DFT results

amorphous As36Se64 (at.%) by r²SCAN+rVV10 (remark: a learned potential made the glass) → average Born effective charge of As 1.67 e, average Born effective charge of Se -0.94 e
amorphous (Al2O3)0.418(SrO)0.411(HfO2)0.17 by r²SCAN+rVV10 (remark: a learned potential made the glass) → average Born effective charge of Al 2.62 e, average Born effective charge of Hf 4.32 e, average Born effective charge of O -1.97 e, average Born effective charge of Sr 2.46 e
amorphous Ge7Sb31Se12S50 (at.%) by r²SCAN+rVV10 (remark: a learned potential made the glass) → average Born effective charge of Ge 2.73 e, average Born effective charge of S -1.89 e, average Born effective charge of Sb 3.02 e, average Born effective charge of Se -1.65 e
amorphous Al62Hf38 oxynitride with 19% N by r²SCAN+rVV10 (remark: a learned potential made the glass) → average Born effective charge of Al 2.85 e, average Born effective charge of Hf 4.59 e, average Born effective charge of N -2.61 e, average Born effective charge of O -2.20 e
amorphous Si75Al25 oxide by r²SCAN+rVV10 (remark: a learned potential made the glass) → average Born effective charge of Al 2.63 e, average Born effective charge of O -1.62 e, average Born effective charge of Si 3.18 e
amorphous Ta64Si30Te6 oxide by r²SCAN+rVV10 (remark: a learned potential made the glass) → average Born effective charge of O -2.22 e, average Born effective charge of Si 3.94 e, average Born effective charge of Ta 5.82 e, average Born effective charge of Te 4.36 e
amorphous (Bi2O3)0.282(GeO2)0.064(TeO2)0.654 by r²SCAN+rVV10 (remark: a learned potential made the glass) → average Born effective charge of Bi 4.32 e, average Born effective charge of Ge 3.73 e, average Born effective charge of O -2.32 e, average Born effective charge of Te 3.97 e
amorphous ZrO2–SiO2 (72 mol% ZrO2, 28 mol% SiO2) by r²SCAN+rVV10 (remark: a learned potential made the glass) → average Born effective charge of O -2.31 e, average Born effective charge of Si 3.56 e, average Born effective charge of Zr 5.01 e
57.5SiO2–32CaO–6.1P2O5–4.4B2O3 glass (mol%) by r²SCAN+rVV10 (remark: a learned potential made the glass) → average Born effective charge of B 2.24 e, average Born effective charge of Ca 2.35 e, average Born effective charge of O -1.67 e, average Born effective charge of P 3.39 e, average Born effective charge of Si 3.16 e
amorphous Sn8As18Sb11Se63 (at.%) by r²SCAN+rVV10 (remark: a learned potential made the glass) → average Born effective charge of As 1.85 e, average Born effective charge of Sb 2.97 e, average Born effective charge of Se -1.50 e, average Born effective charge of Sn 3.29 e
amorphous Ge21As18Te47Se14 (at.%) by r²SCAN+rVV10 (remark: a learned potential made the glass) → average Born effective charge of As 0.75 e, average Born effective charge of Ge 2.21 e, average Born effective charge of Se -1.75 e, average Born effective charge of Te -0.75 e
amorphous (SiO2)0.316(SrO)0.294(Al2O3)0.13(ZrO2)0.26 by r²SCAN+rVV10 (remark: a learned potential made the glass) → average Born effective charge of Al 2.72 e, average Born effective charge of O -1.96 e, average Born effective charge of Si 3.14 e, average Born effective charge of Sr 2.50 e, average Born effective charge of Zr 4.51 e
amorphous Al2O3–TiO2 (77 mol% Al2O3, 23 mol% TiO2) by r²SCAN+rVV10 (remark: a learned potential made the glass) → average Born effective charge of Al 2.85 e, average Born effective charge of O -1.93 e, average Born effective charge of Ti 4.14 e
amorphous Nb69Ti31 oxide by r²SCAN+rVV10 (remark: a learned potential made the glass) → average Born effective charge of Nb 6.44 e, average Born effective charge of O -2.61 e, average Born effective charge of Ti 5.44 e
amorphous (HfO2)0.543(ZrO2)0.309(Lu2O3)0.064(TiO2)0.085 by r²SCAN+rVV10 (remark: a learned potential made the glass) → average Born effective charge of Hf 5.03 e, average Born effective charge of Lu 3.82 e, average Born effective charge of O -2.51 e, average Born effective charge of Ti 4.57 e, average Born effective charge of Zr 5.07 e
amorphous La2O3–Y2O3–Al2O3 (73 mol% La2O3, 18 mol% Y2O3, 9 mol% Al2O3) by r²SCAN+rVV10 (remark: a learned potential made the glass) → average Born effective charge of Al 2.60 e, average Born effective charge of La 4.04 e, average Born effective charge of O -2.56 e, average Born effective charge of Y 3.71 e
amorphous (HfO2)0.707(Y2O3)0.122(Nb2O5)0.098(ZrO2)0.073 by r²SCAN+rVV10 (remark: a learned potential made the glass) → average Born effective charge of Hf 5.02 e, average Born effective charge of Nb 5.71 e, average Born effective charge of O -2.48 e, average Born effective charge of Y 4.01 e, average Born effective charge of Zr 5.05 e
amorphous (TiO2)0.83(Bi2O3)0.17 by r²SCAN+rVV10 (remark: a learned potential made the glass) → average Born effective charge of Bi 4.61 e, average Born effective charge of O -2.70 e, average Born effective charge of Ti 5.16 e
amorphous SiO2–P2O5 (95.8 mol% SiO2, 4.2 mol% P2O5) by r²SCAN+rVV10 (remark: a learned potential made the glass) → average Born effective charge of O -1.56 e, average Born effective charge of P 3.15 e, average Born effective charge of Si 3.21 e
amorphous Al55Hf40Sr5 oxide by r²SCAN+rVV10 (remark: a learned potential made the glass) → average Born effective charge of Al 2.87 e, average Born effective charge of Hf 4.66 e, average Born effective charge of O -2.14 e, average Born effective charge of Sr 2.61 e
amorphous Al0.65Si0.35O0.67N0.67 by r²SCAN+rVV10 (remark: a learned potential made the glass) → average Born effective charge of Al 2.73 e, average Born effective charge of N -2.30 e, average Born effective charge of O -1.98 e, average Born effective charge of Si 3.16 e
amorphous (La2O3)0.353(SiO2)0.331(ZrO2)0.23(Sc2O3)0.086 by r²SCAN+rVV10 (remark: a learned potential made the glass) → average Born effective charge of La 4.12 e, average Born effective charge of O -2.34 e, average Born effective charge of Sc 3.57 e, average Born effective charge of Si 3.24 e, average Born effective charge of Zr 4.75 e
amorphous Ge35Se65 by r²SCAN+rVV10 (remark: a learned potential made the glass) → average Born effective charge of Ge 2.33 e, average Born effective charge of Se -1.25 e
amorphous Hf0.74La0.17Si0.09O1.17N0.5 by r²SCAN+rVV10 (remark: a learned potential made the glass) → average Born effective charge of Hf 4.74 e, average Born effective charge of La 4.32 e, average Born effective charge of N -3.10 e, average Born effective charge of O -2.57 e, average Born effective charge of Si 3.38 e